Simulation summary

crystal & space group & functional & energy of formation [eV/atom] \\
\hline
Pd$_{5}$CuP$_{2}$As$_{2}$ & Fmm2 & DFT-PBE & -0.13 \\